First-principles data

Formula	Symmetry	Functional	Remark	Electron band mass [mₑ]
ScGa2N3	Imm2	mTASK	-	0.32
Ca4NPTe	#63	SOGGA11	-	0.33
Na2CaHfTe4	#10	revTPSS	doubtful	0.35
SrGa4S7	C2/c	r2SCAN+D4	-	0.33
HgAsOSe	C2	TM	-	0.65
ordered MgAs0.5P3.5	#1	DFT-PBEsol	doubtful: the gap is so narrow that the bands may be inverted	0.37
SnHfSi2O7	#5	AM05	-	1.15
InCdF3	Pm-3m	DFT (LDA)	-	0.53